Computed values

Formula & Space group & System & Theory & Result \\
\hline
NbNi$_{3}$ & #221 & - & GW (G0W0@PBE) & DOS within ~0.2 eV of E$_{F}$ 1.567 states/eV per atom; DOS spin polarization near E$_{F}$ 32.28 % \\
Co$_{5}$Ir & #12 & - & GGA-PBEsol & DOS within ~0.2 eV of E$_{F}$ 1.314 states/eV per atom; DOS spin polarization near E$_{F}$ -40.96 %; VRH shear modulus G 125.2 GPa; aggregate Young's modulus Y (VRH) 320.9 GPa; largest atomic spin magnetic moment 1.676 μ_B; polycrystalline Poisson's ratio ν (Hill average) 0.281 \\
LaB2C2 & P4/mbm & - & SCAN & DOS within ~0.2 eV of E$_{F}$ 0.186 states/eV per atom \\
AlNbRu & #63 & using the ZrRuAl cell parameters & AM05 & DOS within ~0.2 eV of E$_{F}$ 0.584 states/eV per atom \\
CuSn & #63 & - & HSE & DOS within ~0.2 eV of E$_{F}$ 0.285 states/eV per atom; Fermi-surface average of v$_{F}$ 12.35 10⁵ m/s \\
SnV$_{2}$ & #139 & - & LDA & DOS within ~0.2 eV of E$_{F}$ 0.706 states/eV per atom; Fermi-surface average of v$_{F}$ 3.131 10⁵ m/s \\
Co$_{2}$MnSn$_{3}$ & #65 & +1% biaxial strain parallel to (100) & LDA & DOS within ~0.2 eV of E$_{F}$ 0.737 states/eV per atom; DOS spin polarization near E$_{F}$ -14.74 %; largest atomic spin magnetic moment 2.605 μ_B \\
LuRu2RhB2 & Cmmm & - & MVS & DOS within ~0.2 eV of E$_{F}$ 0.498 states/eV per atom \\
Nb2CoSi2 & Immm & - & HSE & DOS within ~0.2 eV of E$_{F}$ 0.436 states/eV per atom; VRH shear modulus G 145.4 GPa; aggregate Young's modulus Y (VRH) 360.2 GPa; polycrystalline Poisson's ratio ν (Hill average) 0.239; longitudinal wave speed c$_{L}$ in a polycrystal 7.663 km s⁻¹; polycrystalline transverse sound velocity 4.488 km s⁻¹ \\
Pt$_{6}$VW & #187 & - & vdW-DF & DOS within ~0.2 eV of E$_{F}$ 0.683 states/eV per atom \\
CrRh & #123 & - & LDA & DOS within ~0.2 eV of E$_{F}$ 0.891 states/eV per atom; Fermi-surface average of v$_{F}$ 4.357 10⁵ m/s \\
AsBiTl$_{2}$ & #122 & - & HSE & DOS within ~0.2 eV of E$_{F}$ 0.075 states/eV per atom \\